L10 NiPt (space group P4/mmm)
functional: r²SCAN-L
volume: 13.4 Å³/atom

Nb6GaPb (space group Pm-3, No. 200)
functional: PBEsol
volume: 17.7 Å³/atom